{"formula": "ZrKTe2", "sg": "#160", "case": "Sb_Te (site 2 of 2), 1 in every 14 substituted", "xc": "optB88-vdW", "density of states within about 0.4 eV of the Fermi energy [states/eV per atom]": 0.551}
{"formula": "Ga4CuPt3Ca2", "sg": "#115", "case": "Au_Cu, 1 in every 4 substituted", "xc": "SOGGA", "density of states within about 0.4 eV of the Fermi energy [states/eV per atom]": 0.473}
{"formula": "Ni3ZnC", "sg": "Pm-3m", "xc": "DFT (PBEsol)", "density of states within about 0.4 eV of the Fermi energy [states/eV per atom]": 0.702}
{"formula": "La5NS4", "sg": "C2/m", "case": "Gd substituting for La (site 2 of 3), 1 in 15", "xc": "r2SCAN meta-GGA", "density of states within about 0.4 eV of the Fermi energy [states/eV per atom]": 0.446, "DOS spin polarization near EF [%]": -0.32, "total spin magnetic moment of the cell [Bohr magnetons]": 7.047, "maximum atom-resolved spin moment [Bohr magnetons]": 6.999}
{"formula": "CuCa2O3", "sg": "#71", "case": "Te_Cu, 1 in every 5 substituted", "xc": "rev-vdW-DF2", "density of states within about 0.4 eV of the Fermi energy [states/eV per atom]": 0.141}
{"formula": "SrAgSi", "sg": "I-4m2", "case": "Zn substituting for Ag, 1 in 10", "xc": "DFT (PBEsol)", "density of states within about 0.4 eV of the Fermi energy [states/eV per atom]": 0.530}
{"formula": "Mo5W2Nb5", "sg": "#12", "case": "V_Nb^0 (next to 6 Mo, 6 Nb and 2 W), 36-atom supercell", "xc": "r2SCAN meta-GGA", "density of states within about 0.4 eV of the Fermi energy [states/eV per atom]": 0.665}
{"formula": "Cu2LiSi", "sg": "#225", "case": "Fe_Cu, 1 in every 16 substituted", "xc": "HSE06 hybrid DFT", "density of states within about 0.4 eV of the Fermi energy [states/eV per atom]": 0.186, "DOS spin polarization near EF [%]": -1.84, "maximum atom-resolved spin moment [Bohr magnetons]": 3.009}
{"formula": "Ti5Si3", "sg": "#193", "case": "Cd_Si, 1 in every 12 substituted", "xc": "r2SCAN meta-GGA", "density of states within about 0.4 eV of the Fermi energy [states/eV per atom]": 0.665}
{"formula": "Nb4Ta2Si5", "sg": "#15", "case": "Nb_Ta^0, 44-atom supercell", "xc": "optB88-vdW", "density of states within about 0.4 eV of the Fermi energy [states/eV per atom]": 0.517}
{"formula": "rhombohedral Fe17Y2N3", "case": "V_Fe^0 (site 2 of 4), 44-atom supercell", "xc": "DFT (PBEsol)", "density of states within about 0.4 eV of the Fermi energy [states/eV per atom]": 0.993, "DOS spin polarization near EF [%]": -6.47, "total spin magnetic moment of the cell [Bohr magnetons]": 67.99, "maximum atom-resolved spin moment [Bohr magnetons]": 2.531}
{"formula": "La3N2S", "sg": "#164", "case": "V_S^0, 24-atom supercell", "xc": "DFT (PBEsol)", "density of states within about 0.4 eV of the Fermi energy [states/eV per atom]": 0.392}